Cl-covered m-HfO₂(1̄11) (terminal: 2.3 nm⁻², bridging: 6.9 nm⁻²), reaction Cl* + Hf(OtBu)4 → OtBu* + HfCl(OtBu)3 (Hf(OtBu)4 = tetrakis(tert-butoxo)hafnium), 1.31 nm² periodic slab, gas held at 10 Pa | transition-state theory on r²SCAN+rVV10 (remark: this method missed its lab check on sticking probabilities; a higher saddle may lie on the way; crowded by its periodic images; includes the strain of a crowded layer) | E_a(from adsorbed state, 250 °C) in the Arrhenius rate law 2.30 eV | log10 of the prefactor of the reaction from the adsorbed state in s⁻¹ at 250 °C 8.7 | log10 of the first-order rate constant for reaction of the adsorbed species, in s⁻¹, at 250 °C -13.5 | log10 of the backward rate constant (s⁻¹) at 250 °C -13.2 | log10 of the reaction probability per surface collision at 250 °C -24.3
clean Ru(0001), reaction Ru(tmm)(CO)3 → C7H5O3Ru* + H* (by C-H scission; Ru(tmm)(CO)3 = tricarbonyl(trimethylenemethane)ruthenium) at a full inhibitor layer of hexafluoroacetylacetone (enol) (bound by Hhfac → C5HO2F6* + ½ H2; 2.5 per nm²), 1.57 nm² periodic slab, gas held at 10 Pa | transition-state theory on rev-vdW-DF2//r²SCAN+rVV10 (remark: not checked against measurements; the inhibitors move aside, over an unknown barrier; with estimated vibrations) | E_a(from adsorbed state, 250 °C) in the Arrhenius rate law 1.41 eV | log10 of the first-order rate constant for reaction of the adsorbed species, in s⁻¹, at 250 °C -1.2 | log10 of the backward rate constant (s⁻¹) at 250 °C 7.5 | log10 of the reaction probability per surface collision at 250 °C -16.4